Calculated properties

Calculations on a V(Br) (q = 0) center in cubic Ag4Br3Cl (space group Pm-3m, cubic) (32 atoms per supercell, pure elements as reference) with PET-MAD-S 1.6+D3(BJ) (machine-learned potential) yield a ΔEf of 1.64 eV.